hybrid DFT (HSE06) gives Pt in an interstitial position in β-Si3N4 (charge +1, spin 1/2, about Ci symmetry, nucleus: N with 3 Si at 1.74 to 1.75 Å, 2.67 Å from the atom with the most spin, mean of 2 alike) a principal component of A(¹⁴N) with the smallest absolute value of -1.34 MHz, an intermediate-magnitude principal value of the ¹⁴N hyperfine tensor of -1.37 MHz, an A(¹⁴N) principal value (largest in magnitude) of -1.88 MHz and a core-polarization correction to the ¹⁴N Fermi-contact hyperfine coupling of 0.40 MHz.
hybrid DFT (HSE06) predicts that DB_Ge (Ge2O back-bond configuration) with added Cl near the SiO2/Ge(001) interface (0.6 Å into the Ge from interface 1) (remark: one site in one model) has a total spin magnetization in charge state 0 of 0.00 μB, a d(Cl–Ge), shortest bond of the Cl atom, q = 0 of 2.166 angstrom and an atomic charge of Cl in the intrinsic atomic orbital basis, charge state 0 of -0.25 e.